First-principles data

With r²SCAN, we obtain for Ba6Sb3O2 (I4/mmm, #139) a lowest plasma energy Ep over electric-field directions of 0.25 eV, a middle principal plasma frequency normalised by the highest of 1, a solar-weighted absorptance of a planar surface of 76 %, a visible light transmittance of a film 10 nm thick of 69 %, a −Re(ε)/Im(ε) at a wavelength of 633 nm of 0.00 and a reflectivity at 633 nm of 21 %.
Calculations on Ga2Mg2Se4S (0001) (P-3m1, #164) with r2SCAN+rVV10 yield an ionization potential of 5.30 eV.
Calculations on Ga3CdBa (I-4m2, #119) with r²SCAN yield a bulk elastic modulus of 50 GPa.
Calculations on Mg2SrAs2 (0001) (P-3m1, #164) with r²SCAN yield a surface energy per unit area of 0.71 J m⁻².
With HSE06, we obtain for CuSe3Br (Pmna, #53) a calculated smallest direct band-gap energy Eg,dir of 1.97 eV.
Calculations on ScZnCsTe3 (Cmcm, #63) with r2SCAN+rVV10 yield a calculated density of 5.19 g/cm^3, an energy above the convex hull of competing phases of -25 meV per atom and an E_coh of 3.56 eV/atom.
Calculations on Ba3RhC3N3 (P6_3/m, #176) with strained cells' stresses (r2SCAN) yield a longitudinal modulus M passed to AMSET of 82 GPa.
With r2SCAN+U, we obtain for Mn5O8 (C2/m) (gap: HSE06, wavelength: 589, thickness: 50) a calculated Kane energy EP of the lowest direct interband transition of 0.22 eV.
With r²SCAN, we obtain for Cu2CdSiSeS3 (Cm) a maximum directional lattice thermal conductivity at room temperature from the Boltzmann transport equation with r2SCAN of 4.43 W/(m·K).
With r²SCAN, we obtain for Cu22Si7 (Fm-3m, #225) a G-modulus of 47 GPa and a modulus of elasticity in tension of 128 GPa.
With r2SCAN+rVV10, we obtain for Na5AsSe4Br2 (100) (Amm2, #38) a surface energy per unit area of 0.33 J m⁻².
Calculations on Si2TeSe (Pm, #6) with r2SCAN+rVV10 yield a bulk elastic modulus of 25 GPa.
Calculations on Sc2Te (Pnma, #62) with r2SCAN+rVV10, from the optical spectrum yield a plasma frequency of the conduction electrons of 1.52 eV.
With PBE0, we obtain for orthorhombic bismuth metasilicate (Cmc2_1, #36) a mean atomic volume of 14.1 A^3/atom.
Calculations on Ga2K2Sb2O7 (P-3, #147) with DD-r2SCANH with spin-orbit coupling yield a lowest direct band-to-band transition energy minus band gap in DD-r2SCANH of 0.32 eV.
Calculations on Cr2Cu5O10 (P-1, #2) with r2SCAN+U (remark: without scattering by spins) yield a r2SCAN+U phonon thermal conductivity in the a direction at room temperature from Boltzmann transport theory of 2.99 W/(m·K), a r2SCAN+U phonon thermal conductivity in the b direction at room temperature from the Boltzmann transport equation of 2.14 W/(m·K), a κL along c at room temperature (r2SCAN+U, phonon BTE) of 2.85 W/(m·K), a phonon thermal conductivity κph in the direction where it is highest, from the Boltzmann equation with r2SCAN+U at room temperature of 3.93 W/(m·K) and a κl,avg (300 K, isotopically pure, BTE, r²SCAN+U) of 2.77 W/(m·K).
Calculations on V12O29 (Pm, #6) with r2SCAN+U yield a bulk elastic modulus of 72 GPa.
Calculations on MgLi2GeTe4 (I-42m, #121) with r2SCAN with independent particles and HSE06's gap, where absorption reaches 1 per μm (remark: by direct transitions alone, 0.30 eV above the indirect gap) yield an E(α = 1 μm⁻¹) of 1.98 eV.
Calculations on Mg3SrGeN4 (010) (Cm, #8) with r²SCAN yield an ionization potential of 3.85 eV.
Calculations on AlScB3 (Cmcm, #63) with r2SCAN, at 300 K with vibrations yield an equilibrium volume at room temperature (r2SCAN + phonons) of 10.03 A^3/atom.
Calculations on IrErGe (100) (Pnma, #62) with r²SCAN yield a work function Φ of 3.30 eV.
Calculations on zinc-blende magnesium telluride with Boltzmann equation in r2SCAN yield a relative coherence contribution to the lattice thermal conductivity at room temperature (BTE, r2SCAN) of 0.64 %, a ratio of κL in the most conductive direction to that in the least conductive at room temperature (Boltzmann transport, r²SCAN) of 1.00, a lattice thermal conductivity along the least conductive direction at room temperature (BTE, r2SCAN) of 18.13 W/(m·K), a mean relative phonon linewidth at room temperature (BTE, r2SCAN) of 0.79 %, a mean κ_lat at room temperature obtained by solving the phonon Boltzmann equation with r2SCAN force constants of 18.13 W/(m·K) and a direction-averaged κL (r2SCAN, 300 K, 20 nm grains) of 3.15 W/(m·K).
Calculations on NaSr3TaO6 (R-3c) with HSE06 yield a calculated bandgap of 5.47 eV.
Calculations on Co3C (Pnma) with r²SCAN yield a mean atomic volume of 9.0 A^3/atom.